compound & symmetry & theory & N_3d(E_F) of Mn in states/(eV·Mn atom) & N_4d(E_F) of Pd in states/(eV·Pd atom) & N_2p(E_F) of N in states/(eV·N atom) \\
\hline
Mn2PdN & R-3m & DFT (r2SCAN) & 0.24 & 0.22 & 0.17 \\